At the r²SCAN+rVV10 level, adsorbed CF on amorphous SiO2 at an OH coverage of 4.1 groups per nm² (non-dissociative adsorption, θ = 0.69 nm⁻²) (remark: this method missed its lab check; one small patch, and a learned potential made the glass; the surface is metastable, as it has a lower form; at best metastable, as a reacted form is lower in r2SCAN+rVV10) shows an adsorption energy (negative if bound) of -0.50 eV.